Mo at the Ru(0001)/Ti(0001) coincidence interface, lowest-energy site, 1 solute per 1.01 nm², 16:13 coincidence of surface cells, 13.9° rotation, Ti strained 2.2% and 2.2% by r²SCAN (remark: an idealized interface, with no sites tried inside the Ti) → shortest Mo-Ru distance from the solute 2.64 Å, Bader charge of the Mo solute 0.85 e, Hirshfeld magnetic moment of the Mo solute 0.00 μB, Voronoi volume of the Mo solute 13.8 Å³
Mo at the coincidence interface between Ru(0001) and bilayer graphene, most stable site, one solute atom per 0.82 nm², matched at 13:16 surface cells, rotated by 13.9°, graphene strained by -1% and -1% by r²SCAN+rVV10 (remark: an idealized interface, with no sites tried inside the graphene) → shortest Mo-Ru distance from the solute 2.57 Å, Bader charge of the Mo solute 0.92 e, Voronoi volume of the Mo solute 13.4 Å³
Mo segregated to the (21-31) twin boundary of hcp Ru, optimal segregation site, A = 0.93 nm² per solute atom by r²SCAN → shortest Mo-Ru distance from the solute 2.46 Å, Bader charge of the Mo solute 0.87 e, Hirshfeld magnetic moment of the Mo solute 0.00 μB, Voronoi volume of the Mo solute 15.9 Å³